Computed values

lanthanum- and potassium-codoped perovskite CaTiO3, 1 La and 1 K for Ca per 8 formula units, lowest arrangement found, stress-free, space group R3, pseudocubic axes a ≤ b ≤ c | GGA-PBEsol (remark: the same calculation in PBEsol on the r2SCAN+rVV10 structure missed its lab check) | optical dielectric constant along the a axis: 5.94 | ion-clamped dielectric constant along b: 5.94 | optical-frequency dielectric constant for E ∥ c: 5.94
monoclinic ZrO2 [P21/c], N on O's site next to interstitial F, charge -1, spin 1/2, on the O site with 3 Zr at a mean 2.09 Å, about C1 symmetry, nucleus: Zr with 6 O at 2.08 to 2.32 Å, 1 N at 2.12 Å and 1 F at 2.28 Å, 2.12 Å from the atom with the most spin | r2SCAN on HSE06 geometries (remark: this charge is never the stable one; the isotropic part lacks core polarization; in a test radical the isotropic part was over 25% off the all-electron value) | axial hyperfine parameter b of ⁹¹Zr (defined by A∥ = a + 2b): -2.87 MHz
oxygen vacancy (V_O) close to the interface between amorphous SiO2 and amorphous InGaZnO4 (model 2), 6.6 Å into the amorphous InGaZnO4 from interface 1 | HISS (remark: one site in one model; one charge is only metastable; the glass itself may hold the carrier; the defect moves or rebonds away from this site; a lower structure may be missing; the same calculation in HSE06 missed its lab check) | trap energy ET − EV for the +2/0 transition, with respect to the a-InGaZnO4 valence band: 4.48 eV
adsorbed CH3CH → adsorbed CH2CH + adsorbed H on θ-CuAl2(101) with Al/Cu termination | RPBE//rev-vdW-DF2 | activation energy from the adsorbed reactant: 1.16 eV
an extra Nb atom in amorphous TiB2, relaxed from the largest voids, mean over sites | RPBE on r2SCAN geometries (remark: the same calculation in r2SCAN missed its lab check; a learned potential made the glass; the glass settled further at some sites; single hops understate the barrier to diffusion) | lowest barrier for a single hop: 2.61 eV
alpha-quartz SiO2, interstitial K atom (K(i)), charge 0, spin 1/2, about C1 symmetry, nucleus: O with 2 Si at 1.59 to 1.72 Å and 1 K at 2.46 Å, 1.72 Å from the atom with the most spin | DD-PBE0 on HSE06 geometries (remark: this charge is never the stable one) | isotropic ¹⁷O HFCC: -23.2 MHz | ¹⁷O anisotropic hfi parameter (A∥ − a)/2: -2.60 MHz | e²qQ/h for ¹⁷O: -5.97 MHz | Voronoi spin population of the atom: 0.020 electrons
the gas-phase oxidative addition IrCl(CO)3 + SiH2Cl2 → IrH(SiHCl2)Cl(CO)3 | ωB97X-D3(BJ) | internuclear distance R(Si-H) of the ruptured bond in the reaction product: 2.78 Å | product Mayer bond order for the broken silicon–hydrogen bond: 0.04 | distance between the newly bonded Ir and Si atoms in the product: 2.34 Å | Mayer's bond order for the new iridium-silicon bond in the reaction product: 0.80 | distance between the newly bonded Ir and H atoms in the product: 1.61 Å | Mayer's bond order for the new iridium-hydrogen bond in the reaction product: 0.77
bare β-Si3N4 (10-10) surface, C atom (in CH3Al; bonded to 3 H and Al) of reacted AlMe3 (split into CH3Al (on N) and 2 × CH3 (on Si)), coverage 0.76 per nm² | PBEsol ΔSCF on r2SCAN+rVV10 geometries (remark: its lab check passed, but had no case like this; other products may be lower) | C 1s binding energy (referenced to the vacuum level of the adsorbate-free surface, calibrated to one measured line): 289.86 eV
Ni(Me-amd)2 adsorbed on Al/Ni-terminated NiAl(110) precovered with 2.4 Me-amd per nm², 1.64 nm² cell, Me-amd: N,N'-dimethylacetamidinate | RPBE//rev-vdW-DF2 (remark: the same calculation in rev-vdW-DF2 missed its lab check on clean surfaces; an adsorbed state may be short-lived) | surface binding energy of the adsorbate, Eb (negative if bound): 3.45 eV
wurtzite AlN [P6_3mc], N vacancy defect next to Al-site Ca (Vac(N)–Ca(Al)), in its lowest form at each charge | DD-r2SCAN (remark: not checked against measurements) | trap level Et − Ev (2+/+): 1.87 eV | pressure coefficient of the (+2/+1) transition level relative to the valence band maximum: -11 meV/GPa | pressure coefficient of the (+2/+1) transition level relative to the conduction band, as depth below the CBM: 55 meV/GPa
vacant Si site near the boundary between SiO2 and a Si(111) substrate, 0.7 Å into the Si from interface 2, at a site bonded to 1 O + 3 Si | TASK (remark: one site in one model; one charge is only metastable; the same calculation in HSE06 missed its lab check) | thermodynamic transition level ε(-1/-2) relative to the Si valence band maximum: 1.22 eV
beryllium-doped HfO2, monoclinic P21/c polymorph, 3.12% cation-site substitution, 1.56% of O sites vacant as compensation, clamped to the polar phase's (111) plane at -2% biaxial strain, in its own lowest orientation, one quasi-random Hf31BeO63 cell | DFT-LDA (remark: not checked against measurements; the monoclinic phase is strongly distorted) | energy relative to the polar orthorhombic Pca2_1 film: -4.9 meV per formula unit
bare (-111) surface of monoclinic HfO2, band of the symmetric N-C stretch of CH3 bonded to N (mixed with the Si-O stretch of O bonded to two Hf and Si; the higher in wavenumber of 2 such; one mode per cell) at the reacting site after the step SiMe2(NMe2)2 → SiMe2(NMe2)* + NMe2*, 1.3 nm² cell | rev-vdW-DF2 (remark: not checked against measurements; the product may have lower forms) | IR intensity per cell from the dynamic dipole normal to the surface: 84 km/mol
amorphous Ga-Zn oxide (Ga:Zn = 1:1), Zn atom (bonded to 4 O; to 5 O without the defect; 3.01 Å from the defect) at an O vacancy holding two H (charge 0; as two H on metals; the missing O was bonded to 2 Ga and 1 Zn; nearest metals Ga at 1.8 Å, Zn at 2.0 Å, Zn at 3.0 Å, Zn at 3.1 Å and Ga at 3.2 Å) | HSE06 on r2SCAN geometries (remark: such values missed their lab check; a learned potential made the glass; includes a lasting rearrangement of the glass) | nuclear quadrupole coupling constant C_Q of ⁶⁷Zn: 36.3 MHz
4H-SiC, interstitial F atom next to Si-site Al (F(i)–Al(Si)), 4H polytype, charge -1, spin 1/2, on the hexagonal site of Si, about C1 symmetry, nucleus: Si with 1 F at 1.83 Å and 4 C at 1.90 to 1.93 Å, 1.9 Å from the atom with the most spin | HSE (remark: this charge is never the stable one; the isotropic part lacks core polarization) | ²⁹Si isotropic hf coupling (Axx + Ayy + Azz)/3: 21.1 MHz | axial component b of the ²⁹Si hyperfine tensor (A∥ = a + 2b): 0.81 MHz
NiSi2(111) surface reaction SiCl4* → SiCl3* + Cl* (Si-terminated slab, 13.0 at./nm² of preadsorbed Si), 1.15 nm² cell | rev-vdW-DF2 (remark: this method missed its lab check on clean surfaces' barriers; the surface itself rearranges; the saddle is mainly another motion than the bond's breaking) | activation energy of the reverse reaction from the separately adsorbed products: 1.47 eV